Calculated properties

CsRb3Zn2Pb2 (space group Pm)
functional: r2SCAN shifted to the HSE06 gap
long-wavelength limit of the optical refractive index n∞: 3.34
high-frequency dielectric constant ε∞: 11.1
optical constant n at 589 nm: 3.99
double refraction at long wavelengths: 0.731
birefringence at 589 nm: 2.347
direct-transition absorption onset at α = 1 × 10⁴ cm⁻¹: 0.89 eV

Tl3Nd2HoS6 (space group C2/m)
functional: r2SCAN+rVV10 shifted to the HSE06 gap
long-wavelength limit of the optical refractive index n∞: 2.59
high-frequency dielectric constant ε∞: 6.70
optical constant n at 589 nm: 2.78
double refraction at long wavelengths: 0.046
birefringence at 589 nm: 0.058
direct-transition absorption onset at α = 1 × 10⁴ cm⁻¹: 3.01 eV